{"compound": "H-transfer step from adsorbed CH3CH2CH2CH to the W(110) surface, CH3CH2CH2CH* → CH3CH2CH2C* + H*", "method": "RPBE//rev-vdW-DF2", "activation barrier from the adsorbed reactant [eV]": 0.10}
{"compound": "c-CH(CH2CH3)CH2CH2CH2CH2CH2/Ru(0001)", "method": "rev-vdW-DF2", "zero-point energy change on adsorption [eV]": -0.11, "net Bader charge on the adsorbate [e]": 0.03, "work function change on adsorption (one adsorbate per 1.02 nm²) [eV]": -1.06, "highest harmonic wavenumber of the adsorbate [cm-1]": 3015}
{"compound": "t-phase Hf0.5Zr0.5O2 (P42/nmc) with 3.12% Sr (cation-site basis) and 1.56% compensating O vacancies (O-site basis)", "system": "Zr16Hf15SrO63 SQS supercell, one configuration, matched to the polar phase's (111) plane at +1% biaxial strain, own lowest-energy orientation", "method": "r2SCAN+rVV10", "remark": "the tetragonal cell is distorted, and is tetragonal only on average", "effective coordination number of Sr": 7.4, "mean bond length of Sr [Å]": 2.486, "effective coordination number of Hf": 6.5, "mean bond length of Hf [Å]": 2.133, "effective coordination number of Zr": 6.5, "mean bond length of Zr [Å]": 2.149}
{"compound": "Si(110) with a monolayer of H (one on each outermost Si atom)", "system": "etch step (*Si)(*SiH)2SiF + HF(g) + HF(g) → (*SiH)2SiF2 + *SiH + HF(g) (HF breaking the Si-Si back bond, with a second HF as the proton's relay), simulation cell of 1.25 nm²", "method": "rev-vdW-DF2//r2SCAN+rVV10", "remark": "r2SCAN+rVV10 missed its lab check on barriers", "activation barrier (from the adsorbed state) [eV]": 1.80, "transition-state energy (relative to the separated reactants) [eV]": 1.12, "reverse barrier (from an intermediate) [eV]": 2.26}
{"compound": "SiH3(NMe2) adsorbed on bare θ-TaN(0001), ending in Ta", "system": "intact molecule, surface coverage 1.12 nm^-2", "method": "vdW-DF2", "remark": "the same calculation in r2SCAN+rVV10 missed its lab check; the surface is metastable, as it has a lower form; at best metastable, as a reacted form is lower in r2SCAN+rVV10", "adsorption energy (negative if bound) [eV]": -2.40}
{"compound": "Hhfac adsorbed on Rh(211)", "system": "Hhfac: hexafluoroacetylacetone (enol)", "method": "rev-vdW-DF2", "remark": "this method missed its lab check", "adsorption energy (negative if bound) [eV]": -2.17, "formation energy (against H2O(g), CH4(g), HF(g) and H2(g)) [eV]": 7.58}
{"compound": "zinc-blende SiGe", "system": "O at an interstitial site paired with H at an interstitial site, an ordered alloy, charge 0, spin 1/2, about Cs symmetry, nucleus: Si with 1 H at 1.52 Å, 1 O at 1.63 Å and 2 Ge at 2.35 Å, 3.13 Å from the atom with the most spin", "method": "DD-PBE0 on HSE06 geometries", "remark": "this charge is never the stable one", "net spin on the atom (in its Voronoi cell) [electrons]": 0.041}
{"compound": "hydroxylated monoclinic ZrO2(-111), with 4.5 bridging OH per nm²", "system": "(cyclopentadienyl)tris(dimethylamido)hafnium adsorbed, 1.33 nm² cell", "method": "transition-state theory on ωB97M-V//r2SCAN+rVV10", "remark": "not checked against measurements; a lower, reacted state exists; includes a rearrangement of the surface", "Arrhenius activation energy of molecular desorption (250 °C) [eV]": 1.42, "log10 of the rate constant of molecular desorption in s⁻¹ (150 °C)": 5.9, "log10 of the rate constant of molecular desorption in s⁻¹ (250 °C)": 9.2, "log10 of the rate constant of molecular desorption in s⁻¹ (350 °C)": 11.4, "log10 of the rate constant of molecular desorption in s⁻¹ (450 °C)": 12.9}
{"compound": "CH3C(CH2)NH2* dissociation to CH2C(CH2)NH2* and H* on the Mo/N termination of β-Mo2N(001)", "method": "rev-vdW-DF2", "remark": "this method missed its lab check", "activation barrier from the adsorbed reactant [eV]": 0.47, "energy of the transition state relative to the gas-phase reactant [eV]": -1.74}
{"compound": "gas-phase ligand exchange between MoI4 and AlH3 to form MoHI3 and AlH2I", "method": "collision theory for hard spheres 5 Å across", "remark": "not checked against measurements; no saddle was found, and the real rate may be far lower", "log10 of an upper bound on the rate constant in cm³ molecule⁻¹ s⁻¹ (100 °C, high-pressure limit)": -9.4, "log10 of an upper bound on the rate constant in cm³ molecule⁻¹ s⁻¹ (200 °C, high-pressure limit)": -9.3, "log10 of an upper bound on the rate constant in cm³ molecule⁻¹ s⁻¹ (300 °C, high-pressure limit)": -9.3, "log10 of an upper bound on the rate constant in cm³ molecule⁻¹ s⁻¹ (400 °C, high-pressure limit)": -9.3}
{"compound": "a-SiO2 slab with 4.1 surface OH per nm²", "system": "reaction [C4H12NSi]* + Mo(CO)6 → [C4H12NSi]Mo(CO)5* + CO at a full inhibitor layer of bis(dimethylamino)dimethylsilane (bound by SiMe2(NMe2)2 + H* → SiC4H12N* + C2H7N; 2.1 per nm²), less one molecule per cell,, surface cell area 1.45 nm², p = 10 Pa", "method": "transition-state theory on ωB97M-V//r2SCAN+rVV10", "remark": "not checked against measurements; an unconfirmed saddle; one patch of a glass that a learned potential made; the reference layer relaxed to a lower form; the slab has a lower form; with estimated vibrations", "log10 of the net rate per site in s⁻¹, ignoring competing reactions (150 °C)": -13.2, "log10 of the net rate per site in s⁻¹, ignoring competing reactions (250 °C)": -10.6, "log10 of the net rate per site in s⁻¹, ignoring competing reactions (350 °C)": -8.9}
{"compound": "4H-SiC substrate with its polar faces covered by nitrided SiO2", "system": "C atom (bonded to 4 Si at 1.87 to 1.93 Å; 1.9 Å from the defect's centre; 1.3 Å into the 4H-SiC from the interface at the Si face (0001) of 4H-SiC) at a Si dangling bond (backed by three C) (charge 0; spin moment 1 μB; 0.7 Å into the 4H-SiC from the interface at the Si face (0001) of 4H-SiC) in a stack", "method": "PBEsol ΔSCF on HSE06 geometries", "remark": "atoms' shifts narrowly missed their lab check; one small model of the interface", "initial-state part of the C 1s shift (relative to the mean line inside the 4H-SiC without the defect) [eV]": 0.26, "final-state (screening) part of the C 1s shift (relative to the mean line inside the 4H-SiC without the defect) [eV]": 0.01}
{"compound": "reaction 3 Ir(CH2CHCH2)3(g) + 5/3 Si3H8(g) → Ir3Si5(s) + 9 CH3CHCH2(g) + 13/6 H2(g)", "method": "optB88-vdW//rev-vdW-DF2", "remark": "this method missed its lab check, putting depositions too far uphill", "electronic reaction energy [eV]": -12.35, "reaction free energy with each gas at 1 bar (200 °C) [eV]": -16.74, "reaction free energy with each gas at 1 bar (300 °C) [eV]": -17.72, "reaction free energy with each gas at 1 bar (400 °C) [eV]": -18.68}
{"compound": "CFBr2⁺ + Br + 2e⁻ channel in electron ionization of gaseous CFBr3", "method": "CCSD(T)//ωB97X-D3(BJ)", "thermochemical threshold energy at 0 K [eV]": 10.51}
{"compound": "InGaZnO4 quenched into the amorphous state at 3 K ps⁻¹", "system": "O atom (bonded to 1 In, 1 Ga and 2 Zn; 3.31 Å from the defect) at an O vacancy (charge 0; the missing O was bonded to 1 In, 1 Ga and 1 Zn; nearest metals Ga at 1.5 Å, Zn at 1.8 Å, In at 1.8 Å, In at 3.4 Å and Zn at 3.4 Å)", "method": "r²SCAN", "remark": "not checked against measurements; a learned potential made the glass; with the core hole its sign may differ", "initial-state O 1s binding-energy shift (relative to its element's mean in the defect-free film) [eV]": 0.61, "initial-state O 1s binding-energy shift (relative to the same atom without the defect) [eV]": 0.10}
{"compound": "Ar + Ag system (two neutral atoms in free space)", "system": "lowest-energy state found, with respect to the isolated atoms", "method": "scalar-relativistic PBE0", "remark": "not checked against measurements", "interaction energy (1.2 Å apart) [eV]": 53.25, "interaction energy (1.3 Å apart) [eV]": 35.75, "interaction energy (1.4 Å apart) [eV]": 24.00, "interaction energy (1.5 Å apart) [eV]": 16.08, "interaction energy (1.6 Å apart) [eV]": 10.77, "interaction energy (1.8 Å apart) [eV]": 4.883}